crystal; space group; case; experiment; theory; remark; result
EuAg5; P6/mmm; +1% biaxial strain in the (0001) plane, other dimensions held; -; DFT-PBE; -; magnetization M 1.19 μB/atom
platinum; -; -; -; DFT-r2SCAN; -; "DOS near E_F (about ±0.2 eV) 1.753 states/eV per atom; avg. Fermi velocity v_F 4.271 10⁵ m/s"
O3-NaVS2; R-3m; -; -; DFT-PBE; not the ground state; magnetization M 0.50 μB/atom
Nb2SC MAX phase; P63/mmc; -; -; DFT-PBEsol; -; mean atomic volume 13.3 Å3/atom
LiBaF3; Pm-3m; +3% shear strain between [110] and [001]; unstrained LiBaF3 (Pm-3m): band gap = 9.8 eV; optB88-vdW; -; calculated E_g (direct) 6.702 eV
HfPtSe4; P21/m; -; -; DFT-r2SCAN; doubtful: it includes the strain energy of another functional's geometry; E_f -0.98 eV per atom
TiNb2N3; P-3m1; on the lattice of HfNb2N3; -; DFT-r2SCAN; -; DOS near E_F (about ±0.2 eV) 0.483 states/eV per atom
Mn3Co2NiGe6; Cmmm; -; -; DFT-PBEsol; -; E_f -0.23 eV per atom